First-principles data

HISS run on (110) FrK2As surface [Fm-3m, #225], d_slab = 11.7 Å finished: ionization potential = 2.42 eV
rev-vdW-DF2 run on (100) InAl2As3 surface [Pmn21, #31], d_slab = 8.2 Å finished: ionization potential = 5.23 eV
rVV10 run on BiSbSeTe2 [Cm, #8], 2D form, 2 layers thick (remark: doubtful) finished: ionization potential = 5.15 eV
DFT-HSE06 run on Al2NP [R3m], (11-20) surface, 3.5 Å film finished: ionization potential = 6.46 eV
r²SCAN+rVV10 run on (110) rock-salt LiI surface, d_slab = 10.5 Å finished: ionization potential = 5.98 eV; vs measured: LiI (Fm-3m): ionisation energy = 7.3 eV (photoemission threshold)
DFT-PBEsol run on (100) rutile GeO2 surface, d_slab = 6.6 Å finished: ionization potential = 8.48 eV
HISS run on (10-10) Rb2LiCrI6 surface [P-3m1, #164], d_slab = 13.6 Å finished: ionization potential = 6.22 eV
DFT-r2SCAN run on RaGa2Br6, 2D form finished: ionization potential = 7.10 eV
DFT-r2SCAN run on Ba4SbS2 [Cmcm], (110) surface, 8.9 Å film finished: ionization potential = 1.95 eV
DFT-r2SCAN run on (100) PbSnSe2 surface [P4/nmm, #129], d_slab = 8.5 Å finished: ionization potential = 4.51 eV
DFT-r2SCAN run on hexagonal Gd2O2S [P-3m1], (10-11) surface, 5.9 Å film finished: ionization potential = 2.15 eV
HISS run on (010) Sr2HfPbO6 surface [P21/c, #14], d_slab = 11.8 Å finished: ionization potential = 7.56 eV
vdW-DF3-opt1 run on (010) YSbS3 surface [P21/m, #11], d_slab = 8.1 Å finished: ionization potential = 5.67 eV
r²SCAN+rVV10 run on TeO3 [C2/m, #12], 2D form, 1-layer finished: ionization potential = 9.64 eV
PBEsol+D3(BJ) run on TeSe [P212121], (010) surface, 6.6 Å film finished: ionization potential = 4.56 eV
PBEsol+U run on (001) CoVO4 surface [C2/m, #12], d_slab = 17.8 Å finished: ionization potential = 6.32 eV
rVV10 run on CrPS3Te [C2/m, #12], 2D form, 1-layer finished: ionization potential = 5.75 eV
r²SCAN+D3(BJ)-ATM run on (010) CaLa2ZrO6 surface [P21/c, #14], d_slab = 9.0 Å finished: ionization potential = 5.54 eV
r²SCAN+D4 run on (010) ordered Cd0.2Zn0.8Te surface [Cm, #8], d_slab = 6.5 Å finished: ionization potential = 5.44 eV
DFT-PBEsol run on KLiS, thin film exposing the (100) face, ca. 13 Å thick, outermost potassium exchanged for cesium finished: ionization potential = 3.50 eV
DFT-PBEsol run on BaMgS2 [Pnma], (100) surface, 7.1 Å film finished: ionization potential = 5.14 eV
HISS run on Nb2RuTe4 [C2/m], (110) surface, 10.6 Å film finished: ionization potential = 5.22 eV
DFT-r2SCAN run on (11-20) In2Al2NP3 surface [P3m1, #156], d_slab = 9.6 Å finished: ionization potential = 5.45 eV
DFT-r2SCAN run on SrCuSb [P63/mmc], (11-20) surface, 6.7 Å film finished: ionization potential = 3.93 eV
sX-LDA run on (100) Ca2SnS4 surface [Pbam, #55], d_slab = 17.6 Å finished: ionization potential = 5.96 eV
revTPSS run on Mg2SeTe [R3m], (11-20) surface, 15.3 Å film finished: ionization potential = 5.78 eV
DFT-PBEsol run on (11-20) CdHg3S2Te2 surface [R3m, #160], d_slab = 4.4 Å finished: ionization potential = 5.34 eV
r²SCAN+SOC run on (11-20) AgGaTe2 surface [R3m, #160], d_slab = 11.1 Å finished: ionization potential = 4.92 eV
DFT-HSE06 run on (001) BeAs2 surface [P21/c, #14], d_slab = 11.0 Å finished: ionization potential = 5.47 eV
BLYP run on (010) Mg2AgInSe4 surface [Cm, #8], d_slab = 4.3 Å finished: ionization potential = 5.34 eV
rVV10 run on SiTe [Cmc21], sheet, 2 layers finished: ionization potential = 4.56 eV
DFT-HSE06 run on (0001) Te surface [P3121, #152], d_slab = 6.0 Å finished: ionization potential = 5.99 eV; vs measured: Te (P3121): ionisation energy = 4.9 eV (sum of gap and electron affinity)